First-principles data

Within DD-RSH-CAM, Re substituting for Ca in titanite-type CaGe2O5 [C2/c] (25% Re) (remark: doubtful: the result may have an error that comes from the set-up or the analysis) is found to have a largest single-site spin moment (m_max) of 1.822 μB.

Within r²SCAN, SrRhCoSn2 [P4/nmm, No. 129] is found to have a volume of 21.1 A^3/atom.

Mg4PdAl [I422] was studied in GGA-PBEsol (remark: without LO-TO splitting), where its maximum zone-center phonon frequency (no LO-TO splitting) equals 331 cm^-1.

Within GGA-PBEsol, BaGeAs [P-6m2, No. 187] is found to have an average DOS within approximately ±0.2 eV of the Fermi level of 0.447 states/eV per atom and an average vF of 6.548 10⁵ m/s.

Within HSE06, tin replacing antimony in Ba3SbO6 [R-3, No. 148] (1 in 4) is found to have an average DOS within approximately ±0.4 eV of the Fermi level of 0.583 states/eV per atom.

Within optPBE-vdW, the Ca2RuSi2(010) surface [C2/m, No. 12] (8.5 Å film) is found to have an average DOS within approximately ±0.2 eV of the Fermi level of 0.484 states/eV per atom.

NiSe2V2O10 [P-1, No. 2] was studied in GGA-PBEsol, where its largest single-site spin moment (m_max) equals 1.479 μB.

Within mBEEF, the Hf2Sn(001) surface [I4/mmm, No. 139] (19.2 Å film) is found to have an average DOS within approximately ±0.2 eV of the Fermi level of 0.998 states/eV per atom.